Calculated properties

(101) surface of α-cristobalite SiO2 with a single-silanol density of 4.9 nm⁻², Hf atom (in C3H9HfO3; bonded to 3 O, and to 2 O of the surface) of the adsorbed product of the step O-H* + Hf(OMe)4 → O-Hf(OMe)3* + MeOH, coverage = 0.61/nm2 by PBEsol ΔSCF on r2SCAN+rVV10 geometries (remark: not checked against measurements; the product may have lower forms; less sure for a transition metal in a compound) => core-level Hf 4f7/2 binding-energy shift (relative to Hf bonded to 4 O in gaseous Hf(OMe)4) 0.69 eV
bare monoclinic HfO2(-111), surface Hf atom (bonded to 6 O, and to F of the adsorbate; 0.9 Å below the adsorbate-free surface's top heavy atom; one of 3 alike) beside reacted F2 (split into 2 × F (on Hf)), coverage 0.76 per nm² by PBEsol ΔSCF on r2SCAN+rVV10 geometries (remark: its lab check passed, but had no case like this; other products may be lower; less sure for a transition metal in a compound) => Hf 4f7/2 binding energy shift relative to the substrate peak 0.01 eV